{"formula": "elementary step acac* + CH3CH2OH* -> Hacac* + CH3CH2O* on the Mo(110) surface", "case": "Hacac: acetylacetone (enol), acac: acetylacetonate", "xc": "harmonic transition-state theory on RPBE//rev-vdW-DF2", "common logarithm of the rate constant of the back reaction in s⁻¹ per site, at 300 °C and unit coverages": 9.1}
{"formula": "slab of Ge(111) whose top-layer atoms are each capped with one H", "case": "etch step (*Ge)3GeH + NH3(g) → (*Ge)2GeH(NH2) + *GeH (NH3 breaking the Ge-Ge back bond), 1.25 nm² supercell", "xc": "HSE06-D3(BJ)//r2SCAN+rVV10", "remark": "its k-points omit Γ, so the gap may be too wide", "calculated Eg of the thin slab before reaction, surface states included [eV]": 1.82, "highest occupied level of the slab relative to the vacuum level before reaction [eV]": -4.86, "slab conduction band minimum (CBM) including surface states, relative to vacuum, before reaction [eV]": -3.04, "calculated electronic band gap of the thin slab in the transition structure, with surface states included [eV]": 1.80, "calculated band gap of the thin slab with adsorbed products, including surface states [eV]": 1.88}
{"formula": "Mn at the coincidence interface of Cu(111) with Al-terminated wurtzite AlN(0001)", "case": "one solute atom per 0.72 nm², matched at 13:9 surface cells, rotated by 13.9°, AlN strained by -2.2% and -2.2%", "xc": "RPBE", "remark": "the same calculation in r2SCAN missed its lab check; an idealized interface, with no sites tried inside the AlN; the host has moments that may be an artifact; the conductor would break within itself first; includes a transfer of charge that parted faces wouldn't have", "Rice-Wang embrittlement energy per solute atom, signed negative for embrittlers and positive for cohesion enhancers, solute ending up on the AlN fracture surface [eV]": 0.36}
{"formula": "a-SiO2 (4.1 OH/nm²)", "case": "reaction O-H* + Ta(NMe2)5 → O-Ta(NMe2)4* + HNMe2 (Ta(NMe2)5 = pentakis(dimethylamido)tantalum) at a full inhibitor layer of acetic acid (bound by AcOH + OH* → C2H3O2* + H2O; 3.4 per nm²), 1.45 nm² surface unit cell", "xc": "optB88-vdW//r2SCAN+rVV10", "remark": "not checked against measurements; one patch of a glass that a learned potential made; the slab has a lower form", "saddle-point energy relative to the isolated reactants [eV]": 0.37, "barrier height measured from the adsorbed state [eV]": 1.41, "TS energy on the inhibited surface relative to that on the uninhibited surface, each at its best site [eV]": 1.82, "ΔE_rxn (separated reactants → separated products) [eV]": -0.35}
{"formula": "isolated neutral Mo–Hf atom pair", "case": "lowest state found, referenced to the free atoms", "xc": "scalar-relativistic PBE0", "remark": "not checked against measurements; lacks spin-orbit coupling, which matters here", "V(r = 1.8 Å) [eV]": 0.437, "V(r = 2 Å) [eV]": -1.982, "V(r = 2.2 Å) [eV]": -2.251}
{"formula": "rutile TiO2 with 1 Hf for Ti in 8 formula units", "case": "(110) film clamped to the lattice of RuO2, space group P1, the ideal rutile cell's axes a ≤ b, single domain at 0 K and fixed strain", "xc": "LDA", "remark": "the same calculation in r2SCAN+rVV10 missed its lab check; functionals disagree on how polar it is; for one orientation of the dopants; seems to include a switch that may be irreversible; the cell is polar, so this may be a frozen ferroelectric's response; undoped rutile TiO2 comes out much too soft", "effective dielectric constant perpendicular to the film plane over a ±1 MV/cm field range": 285, "out-of-plane polarization change ΔP⊥ under a field of 1 MV/cm applied in the stiffer sense [μC cm⁻²]": 21.77, "stored energy density U (E = 1 MV/cm, out of plane, stiffer polarity) [J/cm³]": 7.50}
{"formula": "reaction of [Hf(OH)4(H2O)2] with HSO3⁻ and H⁺ in water to give [Hf(SO3)(OH)2(H2O)3] and H2O", "case": "ligand, in any protonation state: sulfite", "xc": "r2SCAN-D4/SMD//B3LYP-D4 with no outer waters and a literature proton hydration energy", "remark": "not checked against measurements, and ωB97M-V/SMD's mean absolute error on binding constants is 8.1 log units", "log K at 25 °C": 9.1}
{"formula": "gas-phase ion-pair process e⁻ + GeO(OH)2 → GeO(OH)⁺ + OH⁻ + e⁻", "xc": "PBE0-D3(BJ)//ωB97X-D3(BJ)", "remark": "not checked against measurements", "reaction threshold energy from thermochemistry at 0 K [eV]": 11.57}
{"formula": "Ti(CH3CH(CH3)O)4 adsorbed on N/Ti-terminated TiN(100)", "xc": "rev-vdW-DF2", "remark": "this method missed its lab check on binding energies", "harmonic ΔG_ads at 200 °C, 10 Pa [eV]": -2.03, "harmonic ΔG_ads at 300 °C, 10 Pa [eV]": -1.64, "harmonic ΔG_ads at 400 °C, 10 Pa [eV]": -1.26}
{"formula": "bare Ru(0001) versus methylated amorphous SiO2 (a model of SiOCH), with 2.8 Si-CH3 and 1.4 OH per nm²", "case": "initial uptake of (2,4-dimethylpentadienyl)(ethylcyclopentadienyl)ruthenium after the inhibitor 3-hexyne (100 Pa; a layer with a one-molecule gap in each cell wherever it stays), precursor at 10 Pa", "xc": "transition-state theory on rev-vdW-DF2//r2SCAN+rVV10 (no better than guessing on published processes)", "remark": "this method missed its lab check on sticking probabilities; first steps on ideal surfaces, not a film's selectivity; one patch of a glass that a learned potential made; the limits are for a further step that takes 1 s or no time; the slab may have a lower form; this approach missed its lab check on selectivity; uptake on Ru(0001) is rough; uptake on SiOCH may be too low", "lower bound on log10(r_uptake on Ru(0001) / r_uptake on SiOCH) at 150 °C": -2.7, "upper estimate of log10 of the uptake rate on Ru(0001) relative to SiOCH at 150 °C": -1.3}
{"formula": "N2H4 adsorbed on the clean Ru(0001) surface", "case": "molecular adsorption, coverage 0.99 nm⁻²", "xc": "r2SCAN+rVV10", "remark": "this method missed its lab check", "Ead (negative values indicate attraction to the surface) [eV]": -1.90}
{"formula": "gas-phase DEA reaction e⁻ + LiBr → Li + Br⁻", "xc": "CCSD(T)//ωB97X-D3(BJ)", "remark": "not checked against measurements", "reaction threshold energy from thermochemistry at 0 K [eV]": 0.94}
{"formula": "fcc rhodium (221) with a clean, smooth surface", "case": "1×1 lateral periodicity", "xc": "r2SCAN", "percentage change in the first interlayer spacing on relaxation [%]": -8.6}
{"formula": "aqueous cleavage of the Si-N bond of Si(OH)3-N(SiH3)2 (a cluster model of silicon nitride) by HO2⁻ (keeping its O-O bond)", "case": "associative attack at 1 molar etchant, with 3 more water molecules included explicitly", "xc": "LC-ωPBE-D3(BJ)/SMD//B3LYP-D4", "remark": "this method missed its lab check", "relative Gibbs energy of the pre-reactive complex (25 °C, separated reactants as zero) [kJ mol⁻¹]": -16.9, "G_rel of the 1st TS (forming Si–O bond, 25 °C, zero at separated reactants) [kJ mol⁻¹]": 27.9, "free energy of intermediate 1 (adduct) at 25 °C with respect to the separated reactants [kJ mol⁻¹]": 15.7, "second-intermediate free energy referenced to the free reactants (adduct, 25 °C) [kJ mol⁻¹]": 52.7, "relative free energy of the product complex (PC) at 25 °C, with the sum of the isolated reactants set to zero [kJ mol⁻¹]": -17.7}
{"formula": "gas-phase reaction RuF3 + H2 → RuHF2 + HF", "xc": "ωB97M-V//PBE0-D3(BJ)", "remark": "not checked against measurements", "ΔH_rxn at 298 K [kJ mol⁻¹]": -49.4, "ΔGr at 298 K and 1 bar [kJ mol⁻¹]": -54, "ΔGr at 500 K and 1 bar [kJ mol⁻¹]": -58, "ΔGr at 700 K and 1 bar [kJ mol⁻¹]": -60}
{"formula": "gas-phase dissociation TiF4(NHMe2) → TiF4 + HNMe2", "xc": "B2GP-PLYP-D3(BJ)//ωB97X-D3(BJ)", "remark": "not checked against measurements", "bond cleavage energy at 0 K [eV]": 1.01}
{"formula": "gas-phase ion-pair formation e⁻ + GaEtCl2 → GaEtCl⁺ + Cl⁻ + e⁻", "xc": "CCSD(T)//ωB97X-D3(BJ)", "remark": "not checked against measurements", "reaction threshold energy from thermochemistry at 0 K [eV]": 7.75}
{"formula": "bare (001) surface of the monoclinic polymorph of WO3", "case": "ordered monolayer of the amine C12H27N (R-NH2 → RNH2*, R = dodecyl), surface density 1.84 molecules per nm², 1 in each cell", "xc": "rev-vdW-DF2", "remark": "this kind of calculation missed its lab check; such tilts were far too large", "chain tilt angle from the surface normal [degrees]": 70}
{"formula": "sinoite (disilicon dinitride oxide)", "case": "O_N–H_i complex, charge -1, spin 1/2, about C1 symmetry, nucleus: Si with 1 O at 1.76 Å, 3 N at 1.77 to 1.82 Å and 1 Si at 2.48 Å, with the most spin", "xc": "r2SCAN on HSE06 geometries", "remark": "this charge is never the stable one", "spin density integrated over the atom's Voronoi cell [electrons]": 0.305}
{"formula": "formation of the InCl2(PH3)⁺/Cl⁻ ion pair in electron collisions with free InCl3(PH3) molecules", "xc": "r2SCAN-D4//ωB97X-D3(BJ)", "remark": "not checked against measurements", "reaction threshold energy from thermochemistry at 0 K [eV]": 7.36}
{"formula": "Hf0.5Zr0.5O2:Gd (Pca2₁, 6.25% cation-site substitution, 1.56% of O sites vacant for charge balance)", "case": "cell relaxed to zero stress, single Hf15Zr15Gd2O63 SQS, all units switched together through Pbcm, oxygen penetrating the cation planes", "xc": "PBEsol", "remark": "the same calculation in r2SCAN+rVV10 missed its lab check; real films switch at far lower fields", "intrinsic coercive field from max. dE/dP along the path, forward switching [MV/cm]": 17.4, "intrinsic coercive field from the maximum slope of the switching path, backward [MV/cm]": 16.5}
{"formula": "HfZrO4", "sg": "Pc", "case": "La on Hf's site, polar orthorhombic phase, Hf and Zr in alternate (001) planes, charge +2, spin 3/2, about C1 symmetry, nucleus: O with 2 Hf at 2.14 to 2.19 Å, 1 O at 2.29 Å and 1 Zr at 2.31 Å, with the most spin", "xc": "DD-PBE0 on HSE06 geometries", "remark": "a lower, rearranged state exists; the defect's images may have set the spin's place", "isotropic hyperfine interaction with the oxygen-17 nucleus [MHz]": -17.9, "anisotropic ¹⁷O hyperfine coupling constant b (A∥ = a + 2b) [MHz]": -30.9, "¹⁷O nuclear quadrupole coupling e²Qq/h [MHz]": -9.00, "spin density integrated over the atom's Voronoi cell [electrons]": 0.603}
{"formula": "gaseous VO2Cl", "case": "name: chlorodioxovanadium", "xc": "ωB97M-V//ωB97X-D3(BJ)", "remark": "not checked against measurements", "EA_ad [eV]": 3.20}
{"formula": "gaseous IrF2⁺", "case": "quintet, cation of: iridium difluoride", "xc": "ωB97X-D3(BJ)", "zero-point energy correction [eV]": 0.113}
{"formula": "Sc(CH3C(O)CHC(CH2)O)(acac) adsorbed on Al/Sc-terminated Al3Sc(111)", "case": "acac: acetylacetonate", "xc": "rev-vdW-DF2", "d_min(Sc–Al), adsorbate Sc to surface Al [angstrom]": 2.88, "minimum Sc-Sc bond length between adsorbate and surface [angstrom]": 3.66, "d_min(C–Sc), adsorbate C to surface Sc [angstrom]": 2.44, "d_min(O–Sc), adsorbate O to surface Sc [angstrom]": 2.21, "d_min(C–Al), adsorbate C to surface Al [angstrom]": 2.30, "d_min(O–Al), adsorbate O to surface Al [angstrom]": 1.86}
{"formula": "clean a-HfO2 slab", "xc": "PBEsol ΔSCF on r2SCAN+rVV10 geometries", "remark": "its lab check passed, but had no case like this; one small patch, and a learned potential made the glass", "O 1s core-level binding energy of an interior atom about 5 Å below the surface (relative to vacuum, calibrated against one experimental peak) [eV]": 535.77}
{"formula": "amorphous In2O3 (a-In2O3)", "case": "O atom (bonded to 3 In; 3.03 Å from the defect) at interstitial H (charge -1; as H on metal; nearest metals In at 1.9 Å, In at 2.0 Å, In at 2.9 Å, In at 3.0 Å and In at 3.2 Å)", "xc": "LAK on r2SCAN geometries", "remark": "such values missed their lab check; a learned potential made the glass; usually not the lowest form at this charge", "¹⁷O quadrupole coupling C_Q (eQV_zz/h) [MHz]": 5.54}
{"formula": "La-doped wurtzite Ga0.75Sc0.25N with La on 16.7% of cation sites", "case": "zero external stress, random alloy modelled by one Ga28Sc12La8N48 SQS, no domain walls", "xc": "r2SCAN", "remark": "not checked against measurements", "elastic modulus C11 [GPa]": 205, "elastic modulus C12 [GPa]": 120, "elastic modulus C13 [GPa]": 108, "elastic modulus C33 [GPa]": 208, "elastic modulus C44 [GPa]": 55}
{"formula": "amorphous In-Ga-Zn oxide (In:Ga:Zn = 2:1:2)", "case": "Zn atom (bonded to 4 O; to 5 O without the defect; 2.94 Å from the defect) at interstitial H (charge -1; as H on metal; nearest metals Ga at 1.6 Å, Ga at 2.1 Å, Zn at 2.9 Å, Ga at 3.2 Å and Ga at 3.2 Å)", "xc": "LAK on r2SCAN geometries", "remark": "such values missed their lab check; a learned potential made the glass; usually not the lowest form at this charge", "C_Q(⁶⁷Zn) [MHz]": 14.5}
{"formula": "amorphous HfO2 on amorphous In3GaZn2O8", "case": "O atom (bonded to 3 Hf at 1.99 to 2.61 Å and 1 Ag at 2.35 Å; bonded to the added Ag; 1.2 Å into the amorphous HfO2 from the interface) at interstitial Ag (charge +1; 0.5 Å into the amorphous In3GaZn2O8 from the interface) in a stack", "xc": "HSE06 ΔSCF", "remark": "atoms' shifts narrowly missed their lab check; one small model of the interface; includes a wider rearrangement of the stack; atoms move off their sites; includes this model's interface dipole", "O 1s core-level shift with respect to the mean binding energy in the interior of a-In3GaZn2O8 without the defect [eV]": 0.00}
{"formula": "isolated neutral Al–In atom pair", "case": "lowest state found, referenced to the free atoms", "xc": "scalar-relativistic MP2", "remark": "not checked against measurements", "V(r = 0.2 Å) [eV]": 11316.5, "V(r = 0.25 Å) [eV]": 6961.9, "V(r = 0.3 Å) [eV]": 4617.4, "V(r = 0.35 Å) [eV]": 3219.1, "V(r = 0.4 Å) [eV]": 2277.2, "V(r = 0.45 Å) [eV]": 1634.5}
{"formula": "gas-phase ion-pair formation e⁻ + nBu → CH3CH2CH2CH⁺ (rearranged) + H⁻ + e⁻", "case": "parent molecule: butyl radical", "xc": "CCSD(T)//ωB97X-D3(BJ)", "remark": "not checked against measurements", "reaction threshold energy from thermochemistry at 0 K [eV]": 10.22}